Simulation summary

r2SCAN meta-GGA gives Hf$_4$AlAsN$_2$ (P$\bar{6}$m2) a density of states within about 0.2 eV of the Fermi level of 0.300 states/eV per atom.
SCAN gives Mo$_2$RhCu (P4/mmm) (cell parameters taken from Mo$_2$RhPt) a density of states within about 0.2 eV of the Fermi level of 0.999 states/eV per atom and a mean Fermi velocity of 3.574 10⁵ m/s.
HISS+SOC predicts that LaInSiSn (Pmmm) has a density of states within about 0.2 eV of the Fermi level of 0.408 states/eV per atom and a mean Fermi velocity of 7.981 10⁵ m/s.
rSCAN predicts that Mo$_3$W$_5$ (C2) has a density of states within about 0.2 eV of the Fermi level of 0.473 states/eV per atom.
SCAN predicts that YAuZnAl$_2$ (I4mm) has a density of states within about 0.2 eV of the Fermi level of 0.355 states/eV per atom.
r2SCAN meta-GGA gives W$_4$Ni$_3$ (P6/mmm) (cell parameters taken from Ta$_4$Ni$_3$) a density of states within about 0.2 eV of the Fermi level of 1.244 states/eV per atom.
DFT-LDA gives Ca2Co2BSi (Immm) a density of states within about 0.2 eV of the Fermi level of 0.493 states/eV per atom.
DFT (PBEsol) predicts that Hf2CoCu (Fm-3m) has a density of states within about 0.2 eV of the Fermi level of 0.827 states/eV per atom and a mean Fermi velocity of 3.259 10⁵ m/s.
DFT (PBEsol) gives Ir3Al5 (P2/m) (on the lattice of Ag3Al5) a density of states within about 0.2 eV of the Fermi level of 0.520 states/eV per atom.
WC predicts that VZn$_3$ (P6$_3$/mmc) has a density of states within about 0.2 eV of the Fermi level of 0.535 states/eV per atom, a spin polarisation near the Fermi level of 18.94 % and a largest spin moment on one atom of 0.771 μB.
r2SCAN meta-GGA predicts that Ti$_3$In$_2$Al (P4/mmm) (cell parameters taken from Sc$_3$In$_2$Al) has a density of states within about 0.2 eV of the Fermi level of 0.927 states/eV per atom, a Drude plasma energy (mean over directions) of 3.279 eV, a Drude plasma energy (in the basal plane) of 3.791 eV, a resistivity times mean free path, ρλ (mean over directions) of 15.51 10⁻¹⁶ Ω m², a resistivity times mean free path, ρλ (in the basal plane) of 11.57 10⁻¹⁶ Ω m² and a resistivity times mean free path, ρλ (along c) of 48.64 10⁻¹⁶ Ω m².
DFT-LDA predicts that Zr2S2SeTe (P3m1) has a density of states within about 0.2 eV of the Fermi level of 0.280 states/eV per atom.